Calculated properties

Within DFT-r2SCAN, Sr2Pd3Ga5 in Ibam is found to have an Im ε_inter at ħω = 0.5 eV of 92, an Im ε_inter at ħω = 0.75 eV of 62, an Im ε_inter at ħω = 1 eV of 43, an Im ε_inter at ħω = 1.25 eV of 34, an Im ε_inter at ħω = 1.5 eV of 24 and an Im ε_inter at ħω = 2 eV of 11. Ca3Mg7Rh4 in C2/m was studied in DFT-r2SCAN, where its Im ε_inter at ħω = 0.5 eV equals 91, its Im ε_inter at ħω = 0.75 eV equals 56, its Im ε_inter at ħω = 1 eV equals 41, its Im ε_inter at ħω = 1.25 eV equals 29, its Im ε_inter at ħω = 1.5 eV equals 23 and its Im ε_inter at ħω = 2 eV equals 15. Within DFT-r2SCAN, RuWTaTi in P4mm is found to have an Im ε_inter at ħω = 0.5 eV of 45, an Im ε_inter at ħω = 0.75 eV of 36, an Im ε_inter at ħω = 1 eV of 31, an Im ε_inter at ħω = 1.25 eV of 30, an Im ε_inter at ħω = 1.5 eV of 32 and an Im ε_inter at ħω = 2 eV of 28. Ga8Rh3Ho3 in Immm was studied in DFT-r2SCAN, where its Im ε_inter at ħω = 3 eV equals 18 and its Im ε_inter at ħω = 5 eV equals 9.0. Ag3Te2 in Ibam was studied in DFT-r2SCAN, where its Im ε_inter at ħω = 3 eV equals 13 and its Im ε_inter at ħω = 5 eV equals 6.3. Sn3GaAu4Ba2 in P-4m2 was studied in DFT-r2SCAN, where its Im ε_inter at ħω = 3 eV equals 9.4 and its Im ε_inter at ħω = 5 eV equals 6.2. In2Pd3Ca in P63/mmc was studied in DFT-r2SCAN, where its Im ε_inter at ħω = 3 eV equals 7.7 and its Im ε_inter at ħω = 5 eV equals 4.8. Sr2RhZn3Ge4 in P-4m2 was studied in DFT-r2SCAN, where its Im ε_inter at ħω = 0.5 eV equals 69, its Im ε_inter at ħω = 0.75 eV equals 40, its Im ε_inter at ħω = 1 eV equals 35, its Im ε_inter at ħω = 1.25 eV equals 20, its Im ε_inter at ħω = 1.5 eV equals 14 and its Im ε_inter at ħω = 2 eV equals 9.2. Within DFT-r2SCAN, Zn6Ca2Ba in P6/mmm is found to have an Im ε_inter at ħω = 3 eV of 3.4 and an Im ε_inter at ħω = 5 eV of 3.6. Within r2SCAN+rVV10, Y5PSe5 in C2/m is found to have an Im ε_inter at ħω = 0.5 eV of 1.1, an Im ε_inter at ħω = 0.75 eV of 1.2, an Im ε_inter at ħω = 1 eV of 6.8, an Im ε_inter at ħω = 1.25 eV of 5.1, an Im ε_inter at ħω = 1.5 eV of 2.4 and an Im ε_inter at ħω = 2 eV of 0.91. Co9MoTa2 in P4/mmm was studied in DFT-r2SCAN, where its Im ε_inter at ħω = 3 eV equals 31 and its Im ε_inter at ħω = 5 eV equals 7.7. Within DFT-r2SCAN, InTa6Sb in Pm-3 is found to have an Im ε_inter at ħω = 3 eV of 18 and an Im ε_inter at ħω = 5 eV of 13.